First-principles data

| crystal | case | theory | remark | result |
|---|---|---|---|---|
| gas-phase reaction Al(CH3CH(CH3)O)Cl2 → Al(CH3CH(CH3)O)Cl + Cl | - | ωB97M(2)//PBE0-D3(BJ) | not checked against measurements | reaction enthalpy at 298 K 486.1 kJ/mol |
| perovskite SrTiO3 with 3 Ba for Sr in 4 formula units | lowest arrangement found, (001) film at -2% biaxial strain, space group P4mm, pseudocubic axes a ≤ b | DFT-PBEsol | the same calculation in r2SCAN+rVV10 missed its lab check; for one orientation of the dopants; the cell is polar, so this may be a frozen ferroelectric's response; r2SCAN+rVV10 missed a lab check of how strain shifts anatase's soft mode; omits the quantum motion that keeps real SrTiO3 non-polar | frequency of the a-polarised soft phonon 114 cm^-1; soft-mode frequency along the b axis 114 cm^-1; ω_soft (E ∥ c) 163 cm^-1; fractional soft-mode contribution to ε_ion along a 0.17; ratio of the soft-mode dielectric strength to the ionic permittivity along b 0.17; relative contribution of the soft mode to the lattice dielectric constant along c 0.37 |